CaSr₆Ba₂ (C2/m, monoclinic); DFT (PBEsol); Debye temperature from elastic wave velocities 123.4 K
BiSc₄Te₃ (Cmmm, orthorhombic); DFT (PBEsol); Debye temperature from elastic wave velocities 258.9 K
In₅Sr (Cmmm, orthorhombic); DFT (PBEsol); Debye temperature from elastic wave velocities 171.8 K
In₂Y₃Sr (Pmc2₁, orthorhombic); DFT (PBEsol); Debye temperature from elastic wave velocities 230.9 K
Au6InSn3 (Cmc21); DFT (PBEsol); Debye temperature from elastic wave velocities 140.7 K
CuCsAs (C2/m, monoclinic); DFT (PBEsol); Debye temperature from elastic wave velocities 161.6 K
Al₆Co₆VNb₄TaLi₆ (P1, triclinic); DFT (r2SCAN); Debye temperature from elastic wave velocities 533.1 K
barium bismuth oxyborate (BaBiBO₄) (C2/m, monoclinic); DFT (PBEsol); Debye temperature from elastic wave velocities 269.9 K
BeMg₃Po₄ (P-43m, cubic); hybrid DFT (HSE06); Debye temperature from elastic wave velocities 166.0 K
Hg₄Pd₃Zr (I4/mmm, tetragonal); MACE-MPA-0 (machine-learned potential); Debye temperature from elastic wave velocities 169.9 K
GaIrRuCr (F-43m, cubic); DFT (PBEsol) (remark: not the ground state); Debye temperature from elastic wave velocities 430.4 K
InMg₂Ba₆ (Fmmm, orthorhombic); DFT (PBEsol); Debye temperature from elastic wave velocities 140.4 K